Calculated properties

r²SCAN predicts that La$_3$SnC (No. 221) has a volume-normalised absorption cross-section of a small spherical particle in water over 400–700 nm of 14 μm²/μm³ and a volume-normalised absorption cross-section of a small spherical particle in water over 700–1350 nm of 7.3 μm²/μm³. r²SCAN predicts that VMnGa$_2$ (No. 123) has a volume-normalised absorption cross-section of a small spherical particle in water over 400–700 nm of 13 μm²/μm³ and a volume-normalised absorption cross-section of a small spherical particle in water over 700–1350 nm of 7.0 μm²/μm³. r²SCAN predicts that Ba$_3$In$_2$Ga$_2$Ge$_4$ (No. 164) has a volume-normalised absorption cross-section of a small spherical particle in water over 400–700 nm of 11 μm²/μm³ and a volume-normalised absorption cross-section of a small spherical particle in water over 700–1350 nm of 4.5 μm²/μm³. r2SCAN+rVV10 predicts that Nb$_2$PdSe$_4$S$_2$ (No. 12) has a volume-normalised absorption cross-section of a small spherical particle in water over 400–700 nm of 9.3 μm²/μm³ and a volume-normalised absorption cross-section of a small spherical particle in water over 700–1350 nm of 4.9 μm²/μm³. r²SCAN gives Zr$_5$In$_2$Ge$_2$ (No. 64) a volume-normalised absorption cross-section of a small spherical particle in water over 400–700 nm of 14 μm²/μm³ and a volume-normalised absorption cross-section of a small spherical particle in water over 700–1350 nm of 5.4 μm²/μm³. r²SCAN predicts that TaCoPd (No. 63) has a volume-normalised absorption cross-section of a small spherical particle in water over 400–700 nm of 9.0 μm²/μm³ and a volume-normalised absorption cross-section of a small spherical particle in water over 700–1350 nm of 3.3 μm²/μm³. r²SCAN gives RhPd2Bi4 (C2/m) a volume-normalised absorption cross-section of a small spherical particle in water over 400–700 nm of 16 μm²/μm³ and a volume-normalised absorption cross-section of a small spherical particle in water over 700–1350 nm of 3.6 μm²/μm³. r²SCAN gives Y2NiIr2 (Immm) a volume-normalised absorption cross-section of a small spherical particle in water over 400–700 nm of 15 μm²/μm³ and a volume-normalised absorption cross-section of a small spherical particle in water over 700–1350 nm of 4.7 μm²/μm³. r²SCAN gives Mn$_6$Sn$_2$CN (No. 123) a volume-normalised absorption cross-section of a small spherical particle in water over 400–700 nm of 17 μm²/μm³ and a volume-normalised absorption cross-section of a small spherical particle in water over 700–1350 nm of 5.6 μm²/μm³. r²SCAN predicts that Y3Cu4Al7 (C2/m) has a volume-normalised absorption cross-section of a small spherical particle in water over 400–700 nm of 16 μm²/μm³ and a volume-normalised absorption cross-section of a small spherical particle in water over 700–1350 nm of 4.6 μm²/μm³. r²SCAN gives Mg4Ag3Zn (R-3m) a volume-normalised absorption cross-section of a small spherical particle in water over 400–700 nm of 7.9 μm²/μm³ and a volume-normalised absorption cross-section of a small spherical particle in water over 700–1350 nm of 3.1 μm²/μm³. r2SCAN+rVV10 predicts that Sr$_2$AgAu$_3$Sb$_4$ (No. 115) has a volume-normalised absorption cross-section of a small spherical particle in water over 400–700 nm of 14 μm²/μm³ and a volume-normalised absorption cross-section of a small spherical particle in water over 700–1350 nm of 7.9 μm²/μm³. r²SCAN gives Zn4GaAl (Pmmm) a volume-normalised absorption cross-section of a small spherical particle in water over 400–700 nm of 5.5 μm²/μm³ and a volume-normalised absorption cross-section of a small spherical particle in water over 700–1350 nm of 0.59 μm²/μm³. r²SCAN predicts that YZrFe$_8$B$_2$ (No. 191) has a volume-normalised absorption cross-section of a small spherical particle in water over 400–700 nm of 14 μm²/μm³ and a volume-normalised absorption cross-section of a small spherical particle in water over 700–1350 nm of 4.6 μm²/μm³. r²SCAN gives Nb$_3$V$_3$Rh$_2$ (No. 25) a volume-normalised absorption cross-section of a small spherical particle in water over 400–700 nm of 10 μm²/μm³ and a volume-normalised absorption cross-section of a small spherical particle in water over 700–1350 nm of 2.6 μm²/μm³. r²SCAN gives LaPt$_2$In$_5$ (No. 71) a volume-normalised absorption cross-section of a small spherical particle in water over 400–700 nm of 14 μm²/μm³ and a volume-normalised absorption cross-section of a small spherical particle in water over 700–1350 nm of 4.1 μm²/μm³.